{"formula": "hydroxylated monoclinic (-111) ZrO2 with surface densities of 2.3 × 10¹⁴ cm⁻² terminal OH, 2.3 × 10¹⁴ cm⁻² bridging OH and 2.3 × 10¹⁴ cm⁻² H2O", "case": "surface O atom (bonded to H and Zr, and to Ga of the adsorbate; level with the adsorbate-free surface's top heavy atom; one of 2 alike) beside the adsorbed product of the step O-H* + GaMe3 → O-GaMe2* + CH4, surface coverage 0.75 nm⁻²", "xc": "HSE06 ΔSCF on r2SCAN+rVV10 geometries", "remark": "its lab check passed, but had no case like this; the product may have lower forms", "binding energy Eb of the oxygen 1s level with respect to the vacuum level of the surface without adsorbates (calibrated to one measured line) [eV]": 536.26, "O 1s binding energy shift relative to the substrate peak [eV]": 1.76}
{"formula": "SiO2(101) (α-cristobalite, 4.9 NH2 nm⁻²)", "case": "O atom (in C4H10AlO; bonded to C and Al; accepting an H bond from N) of the adsorbed product of the step N-H* + AlMe2(OiPr) → N-AlMe(OiPr)* + CH4, surface coverage 0.61 nm⁻²", "xc": "r2SCAN ΔSCF on r2SCAN+rVV10 geometries", "remark": "its lab check passed, but had no case like this; one of several forms of this termination; the surface is metastable, as it has a lower form; the product may have lower forms", "binding energy Eb of the oxygen 1s level with respect to the vacuum level of the surface without adsorbates (calibrated to one measured line) [eV]": 535.05, "O 1s binding energy shift relative to the substrate peak [eV]": -1.30, "initial-state contribution to the O 1s core-level shift relative to the substrate peak [eV]": -1.10, "final-state term of ΔEB(O 1s) relative to the substrate peak [eV]": -0.20}